Compound; System; Theory; Remark; Result
CHOH* dissociation into CH* and OH* on W(110); -; RPBE//rev-vdW-DF2; not checked against measurements; reaction energy (each species adsorbed separately) -2.12 eV
bare Ru(0001); "reaction MoCl5 → MoCl4* + Cl* at a full inhibitor layer of bis(dimethylamino)dimethylsilane (bound by SiMe2(NMe2)2 → SiC6H17N2* + ½ H2; 1.9 per nm²), 1.57 nm² cell"; rev-vdW-DF2//r2SCAN+rVV10; "not checked against measurements; the inhibitors move aside, over an unknown barrier"; reaction energy (from the separated reactants to the adsorbed products) -4.02 eV
Al(CH3CH(CH2)CH3)2(Cp)* → Al(CH3CH(CH2)CH3)2* + (Cp)* on the Al/Rh-terminated RhAl(110) surface; -; rev-vdW-DF2; this method puts whole depositions too far uphill; reaction energy (each species adsorbed separately) -0.31 eV
the reaction TiI2* + H* → TiI* + HI* on N/Ti-terminated TiN(100); -; optB88-vdW//rev-vdW-DF2; this method puts whole depositions too far uphill; reaction energy (each species adsorbed separately) 2.49 eV
amorphous HfO2 with 6.7 OH per nm²; reaction O-H* + HfCp(NMe2)3 → O-Hf(C5H5)(NMe2)2* + HNMe2 (HfCp(NMe2)3 = (cyclopentadienyl)tris(dimethylamido)hafnium), 1.19 nm² cell; r2SCAN+rVV10; "not checked against measurements; one patch of a glass that a learned potential made"; "reaction energy (from the separated reactants to the adsorbed products) -2.47 eV; reaction energy (from the separated reactants to the separated products) -1.68 eV; reaction energy (from the separated reactants to the separated products, with the surface annealed) -1.89 eV; desorption energy of the gaseous product 0.79 eV"
methylated amorphous SiO2 (a model of SiOCH), with 2.8 Si-CH3 and 1.4 OH per nm²; reaction butanal → C4H8O(CH3)* (in which the surface's Si-C bond parts, with what it took from the surface in brackets), 1.45 nm² cell; optB88-vdW//r2SCAN+rVV10; "not checked against measurements; one patch of a glass that a learned potential made; the slab may have a lower form"; reaction energy (from the separated reactants to the adsorbed products) -1.63 eV
CH3CHC(O)CHCHCHCH* + O* -> CH3CHC(O)CHCHCHC* + OH* on Rh (111); -; optB88-vdW//rev-vdW-DF2; not checked against measurements; reaction energy (each species adsorbed separately) 0.20 eV
H loss from CHCHCHCHC* to give CCHCHCHC* and H* on the Si-terminated (10-11) facet of hexagonal-phase MoSi2; -; rev-vdW-DF2; not checked against measurements; reaction energy (each species adsorbed separately) 0.29 eV
NH3* + Cl* -> NH2* + HCl* on Co/Si-terminated CoSi (100); -; rev-vdW-DF2; not checked against measurements; reaction energy (each species adsorbed separately) 1.00 eV
the reaction N2H4* → NH2NH* + H* on Mo(110) precovered with 10.7 F per nm²; 1.12 nm² cell; RPBE//rev-vdW-DF2; "not checked against measurements; the layer has a lower arrangement that the search missed"; reaction energy (each species adsorbed separately) -0.55 eV
hydrogen-passivated silicon (001) 2×1 surface with one Sn neighbour in the top layer, at the nearest equivalent site not bonded to the reaction site; reaction H* + H* → H2(g) (recombinative desorption) at neighbouring atoms of two dimers in one row (Si-H and Si-H), 2.36 nm² supercell; r2SCAN+rVV10; not checked against measurements; "reaction energy (to the separated products) 2.31 eV; reaction energy (to the adsorbed products, before desorption) 2.27 eV; desorption energy of the gaseous product 0.04 eV"
Si(100)-(2×1):H with one H per dimer atom; reaction SiH2I2 → SiH2I* + I* (opening one of the surface's Si-Si bonds), surface cell area 1.18 nm²; r2SCAN+rVV10; not checked against measurements; reaction energy (from the separated reactants to the adsorbed products) -0.30 eV